First-principles data

Crystal & Symmetry & System & Functional & Remark & Result \\
\hline
phosphorus vacancy near the interface of Al2O3 with the In-terminated (001) surface of InP & - & interface 1 (Al2O3 on the upper cation-terminated (001) face of InP), 8.0 Å into InP, bonded to 4 In & HSE06 & one site in one model; this method missed its lab check & effective Hubbard correlation energy U of the defect at charge 0 -0.13 eV \\
amorphous phase of In-Ga-Zn-O with 5:1:3 cation stoichiometry & - & O atom (bonded to 2 In and 2 Zn; 2.87 Å from the defect) at interstitial H (charge +1; as a hydroxyl; nearest metals Zn at 2.4 Å, Ga at 2.4 Å, In at 2.4 Å, In at 2.5 Å and Zn at 2.6 Å) & HSE06 on r2SCAN geometries & such values missed their lab check; a learned potential made the glass & ¹⁷O quadrupolar coupling constant C_Q -0.99 MHz \\
F-43m GaP host with tin incorporated at 3.12% of the gallium lattice positions (7.7×10²⁰ cm⁻³) & - & periodically doped with neutral impurities, r2SCAN cell parameters from before doping, excluding SOC & HSE06 on r2SCAN geometries & not checked against measurements & number of free electrons donated by each dopant atom 1; theoretical undoped band-gap energy Eg0 2.262 eV \\
Rh & Fm-3m & randomly placed Pd atoms on Rh sites, 5.8 per 100 lattice sites & PBEsol & - & minimum Pd–Pd nearest-neighbor distance 2.68 Å; closest Pd···Rh contact 2.66 Å; minimum Rh–Rh nearest-neighbor distance 2.63 Å \\
monoclinic ZrO2 & - & complex formed by substitutional Al on the Zr site and substitutional Cl on the O site, lowest formation energy configuration for each q & DD-r2SCAN & not checked against measurements & (−1/0) CTL above the VBM 5.55 eV; pressure coefficient of the energy separation from the VBM up to the (0/-1) level 19 meV/GPa; pressure dependence of the (0/-1) level depth below EC, d(EC − ET)/dP -17 meV/GPa \\
a shorted capacitor of wurtzite Al0.67Sc0.33N (0001) between VN(001) electrodes & - & 8 cation planes thick, ordered alloy with zigzag chains of the rarer cation, rock-salt VN strained to fit the film, abrupt single-domain model, planes counted from the interface that the polarization points away from & r2SCAN+rVV10 & not checked against measurements & cation–anion polar displacement along the film normal in cation plane 7 0.46 Å; cation–anion polar displacement along the film normal in cation plane 8 0.47 Å \\
corundum (Al2O3) & - & substitutional Nb on the Al site, charge 0, spin 1, about C3 symmetry, nucleus: Al with 6 O at 1.84 to 2.00 Å, 3.49 Å from the atom with the most spin, mean of 3 alike & r2SCAN on HSE06 geometries & the isotropic part lacks core polarization & isotropic ²⁷Al HFCC 8.18 MHz; ²⁷Al dipolar hyperfine coupling b (A∥ = a_iso + 2b) 0.76 MHz \\
diamond cubic Si & Fd-3m & In on Si's site next to Se on Si's site, charge 0, spin 1/2, about C3v symmetry, nucleus: Se with 3 Si at 2.48 Å and 1 In at 2.74 Å, part of the defect, 2.48 Å from the atom with the most spin & HSE06 & probably depends on the cell's size & net spin within the atom's Voronoi cell 0.034 electrons; l = 0 projected spin population in the atom's PAW sphere 0.039 electrons; p-orbital spin population in the atom's PAW sphere -0.017 electrons; integrated d spin density inside the atomic PAW sphere 0.003 electrons \\
uncovered (110) face of molybdenum & - & C atom (in C2H6Al; bonded to 3 H and Al, and to Mo of the surface) of the adsorbed product of the step AlHMe2 → AlMe2* + H*, surface coverage 0.89 nm⁻² & RPBE ΔSCF on r2SCAN+rVV10 geometries & its lab check passed, but had no case like this; the product may have lower forms & EB(C 1s) (EF = 0, calibrated to one experimental line) 283.43 eV \\
fluorinated β-Ga2O3(010), with 11.6 F per nm² & - & ligand transfer F* + SiH2Cl2 → Cl* + SiH2FCl, which hands Cl to a top Ga atom (originally bonded to 3 F and 2 O), 1.37 nm² cell & ωB97M-V//r2SCAN+rVV10 & not checked against measurements; the ligand ends on another atom; the surface is metastable, as it has a lower form & reaction energy from the most stable bound state found to the separated products 0.95 eV \\
hydroxylated anatase TiO2(001) surface (4.7 terminal OH/nm²) & - & O atom (bonded to O and 3 Ti of the surface) of adsorbed atomic O, surface coverage 0.78 nm⁻² & r2SCAN ΔSCF on r2SCAN+rVV10 geometries & the real surface's full reconstruction is left out; a bond of the surface opens; less sure, as electrons probably drifted into a level that the hole pulls down & BE(O 1s) relative to E_vac of the surface prior to adsorption (single-line experimental calibration) 538.38 eV; O 1s chemical shift referenced to the substrate's own O 1s line 2.73 eV; ΔBE_final(O 1s) vs. substrate peak 0.51 eV \\
gaseous Ti(CF3)4⁺ & - & doublet, in loosely held pieces, cation of: tetrakis(trifluoromethyl)titanium & ωB97X-D3(BJ) & DFT may falsely share the charge between the ion's pieces & q_Hirshfeld(Ti) 0.51 e; spin population (Hirshfeld) of the titanium atom 0.75 \\